{"compound": "BiGaTiS5", "space_group": "P21/m", "method": "r²SCAN+rVV10", "calculated energy band gap [eV]": 0.71}
{"compound": "Mn2InGaAl2Te6Se2", "space_group": "Pm", "method": "r²SCAN+rVV10", "V/N [Å^3/atom]": 30.2}
{"compound": "trigonal Ni₂MnYAs₂", "space_group": "P3̄m1", "method": "r²SCAN", "V/N [Å^3/atom]": 15.7}
{"compound": "monoclinic CoCuF₃", "space_group": "P2₁/m", "method": "r²SCAN+U", "calculated energy band gap [eV]": 1.24}
{"compound": "triclinic Sn₄Ti₂Pa₂O₁₃", "space_group": "P1", "method": "r²SCAN", "B0 [GPa]": 82}
{"compound": "InGa3N4", "space_group": "Pmn21", "method": "r²SCAN", "modulus of rigidity (G) [GPa]": 95, "tensile modulus [GPa]": 242}
{"compound": "hexagonal MoMg₃N₄", "space_group": "P6̄m2", "system": "(101̄3)-oriented surface", "method": "r²SCAN", "remark": "may be polar", "surface energy [J m-2]": 1.10}
{"compound": "Ba5LaRu2Nb8O30", "space_group": "P4/m", "method": "r²SCAN", "max. atomic moment [Bohr magnetons]": 0.46, "volume magnetization μ0M [T]": 0.00, "absolute spin polarisation at the Fermi level [%]": 0.00, "FM stabilisation energy against the most favourable competing order [meV per magnetic atom]": -5}
{"compound": "monoclinic AlNbTi₄", "space_group": "P2₁/m", "method": "r²SCAN", "theoretical density [g/cm3]": 5.05, "cohesive energy per atom [eV/atom]": 4.96, "electronic density of states at the Fermi level N(EF) [per eV per atom]": 0.899}
{"compound": "trigonal W₃Zn₁₀O₁₆", "space_group": "P3", "system": "no spin", "method": "r²SCAN", "formation energy per atom [eV/atom]": -1.63}
{"compound": "Ce2Cl4F", "space_group": "Ama2", "method": "r²SCAN+U", "remark": "not an altermagnet, but too close in energy to one to be ranked", "spin polarisation of the current along its most favourable direction [%]": 0.00, "max. AM spin splitting [eV]": 0.00, "average altermagnetic spin splitting [eV]": 0.000}
{"compound": "monoclinic NbTi₂NiN₅", "space_group": "Cm", "method": "r²SCAN", "remark": "the magnetic order is undecided", "max. atomic moment [Bohr magnetons]": 1.46, "volume magnetization μ0M [T]": 0.24, "FM stabilisation energy against the most favourable competing order [meV per magnetic atom]": 1}
{"compound": "orthorhombic FeNi₂SbO₆", "space_group": "Pna2₁", "system": "(011)-oriented surface", "method": "r²SCAN+U", "surface energy [J m-2]": 1.43}
{"compound": "cubic AuPtMg₂", "space_group": "Fm3̄m", "method": "r²SCAN", "net spin moment [μ_B/atom]": 0.00}
{"compound": "InVI3", "space_group": "Pnma", "method": "r²SCAN+U+rVV10", "calculated energy band gap [eV]": 1.64}
{"compound": "monoclinic arsenic triselenide", "space_group": "C2/m", "system": "(001)-oriented surface", "method": "r²SCAN+D4", "ionisation energy [eV]": 5.33}
{"compound": "orthorhombic NiNbLa₆", "space_group": "Imma", "method": "r²SCAN", "theoretical density [g/cm3]": 6.29, "E_hull (compound itself excluded from the hull) [meV atom⁻¹]": 40, "cohesive energy per atom [eV/atom]": 4.38, "electronic density of states at the Fermi level N(EF) [per eV per atom]": 0.98}
{"compound": "triclinic WAg₂Ba₂Te₅", "space_group": "P1̄", "method": "r²SCAN", "calculated energy band gap [eV]": 0.00}
{"compound": "tetragonal SnV₂", "space_group": "I4/mmm", "method": "r²SCAN", "theoretical density [g/cm3]": 7.03, "cohesive energy per atom [eV/atom]": 4.22, "electronic density of states at the Fermi level N(EF) [per eV per atom]": 0.349}
{"compound": "monoclinic TaZr₂Co₂N₅", "space_group": "C2/m", "method": "r²SCAN", "calculated energy band gap [eV]": 0.24}
{"compound": "orthorhombic Pd₂Mg₂H", "space_group": "Cmce", "system": "(001)-oriented surface", "method": "PBEsol", "WF [eV]": 4.20}
{"compound": "rhombohedral SnHfN₂", "space_group": "R3m", "method": "r²SCAN+rVV10", "modulus of rigidity (G) [GPa]": 37, "tensile modulus [GPa]": 94}
{"compound": "Pt2CrTiO6", "space_group": "Pm", "method": "r²SCAN+U", "V/N [Å^3/atom]": 10.9}
{"compound": "monoclinic RuScPb₂O₆", "space_group": "C2/m", "method": "r²SCAN", "modulus of rigidity (G) [GPa]": 68, "tensile modulus [GPa]": 180}